Computed values

formula, space group, expt., functional, result
orthorhombic ThFe2SiC, Cmcm, -, DFT-r2SCAN, density 8.57 g/cm³; energy above competing phases -34 meV/atom; cohesive energy 5.94 eV/atom; states at Fermi level 0.14 per eV per atom
matlockite-type BaIF, P4/nmm, BaIF (P4/nmm): density 5.45 g/cm³ (Eu-doped), DFT-HSE06, computed least direct gap 5.05 eV; density 5.28 g/cm³; energy above competing phases -40 meV/atom